Simulation summary

- ordered Ga₀.₅Al₀.₅ (#164): DFT-PBE cell length a 2.919 Å, c 14.39 Å, density 4.536 g cm⁻³, average nearest-neighbor distance 2.887 Å, d_min(Al–first shell) 2.859 Å, longest Al–neighbour distance in the first coordination sphere 2.919 Å
- Al4NPAs2 (Cm), -3% biaxial strain in the (001) plane: DFT-r2SCAN cell length a 13.36 Å, length of lattice vector b 3.643 Å, c 6.517 Å, density 3.520 g cm⁻³, average nearest-neighbor distance 2.146 Å, d_min(P–first shell) 2.285 Å
- VW (#65): DFT-PBE cell length a 3.098 Å, length of lattice vector b 4.451 Å, c 4.292 Å, density 13.18 g cm⁻³, average nearest-neighbor distance 2.647 Å, d_min(W–first shell) 2.647 Å
- In2GaP2As (Imm2): DFT-PBEsol cell length a 4.089 Å, length of lattice vector b 4.106 Å, c 17.46 Å, density 4.942 g cm⁻³, average nearest-neighbor distance 2.481 Å